Calculated properties

- γ-indium(III) selenide in P61, #169: DD-RSH-CAM with spin-orbit coupling computed E_g 2.24 eV [lab value: band gap 2.0 eV (γ, approximate)]
- ZnSnN2 in Pmc21: hybrid DFT (HSE06) computed E_g 1.35 eV
- V4C3 in Cmmm: DFT (PBEsol) density ρ 5.88 g/cm^3, decomposition energy (negative if stable) 52 meV atom⁻¹, density of states at the Fermi level 0.62 per eV per atom
- LuAG (LuAG): PBE0 computed E_g 7.39 eV [lab value: optical gap 7.5 eV (garnet, Ce3+-activated phosphor host)]
- Ta2NbN5 in Cmcm, #63, gap: G0W0, wavelength: 248, period: 100, width: 30, height: 150: Meep, on r²SCAN with the gap of G0W0@r²SCAN wire-grid polarizer extinction ratio at 248 nm 43.1 dB, pass-axis transmittance of the wire grid at 248 nm 41 %
- Au2SbAsTe2 in P21/c, #14, temperature: 600, bands: hse06, doping: 19: Boltzmann transport at a constant relaxation time (r²SCAN's bands fitted to HSE06's, with spin-orbit coupling) p-type Seebeck coefficient S (10¹⁹ cm⁻³, 600 K, CRTA) 437 uV/K, m*_cond (10¹⁹ holes/cm³, 600 K) 0.52 m_e, p-type complexity factor N_v*K* at 600 K and p = 10¹⁹ cm⁻³ 5.2, power factor S²σ at optimal hole doping at 600 K for a relaxation time of 10 fs 35.5 μW/(cm K²), maximum p-type power factor along the best axis at 600 K (τ = 10 fs) 58.9 μW/(cm K²), p-type PF_best/PF_worst at 600 K and the optimal doping for the best axis 3.0
- InPS in Pnma, #62: r²SCAN+rVV10 density ρ 4.29 g/cm^3, decomposition energy (negative if stable) 110 meV atom⁻¹, atomisation energy per atom 3.49 eV per atom
- Th2SiH2S in P-3m1, #164: DFT (r2SCAN) bulk modulus B 102 GPa
- ZnBe2Te3 in I-4m2, #119: DD-r²SCANH with spin-orbit coupling computed E_g 2.72 eV
- La3GaO6 in Cmc21, #36: DFT (r2SCAN) ΔE_f -3.34 eV per atom
- potassium superoxide in Immm, #71: HSE06+D3 ΔE_f -0.92 eV per atom [lab value: KO2 (I4/mmm): formation enthalpy -284.93 kJ/mol (298 K)]
- Pr8Ni4O17 in C2: DFT (r2SCAN) (remark: 4f moments left out) maximum local magnetic moment 1.42 μB, magnetization 0.00 T, energy advantage of parallel spin alignment over the best alternative arrangement -4 meV per magnetic atom